DFT results

We ran r²SCAN on Rb₂TcH₉ (P6̄2m, #189) and found that its nearest neighbours (Tc–H) is 1.65 Å and its nearest neighbours (Rb–H) is 2.81 Å.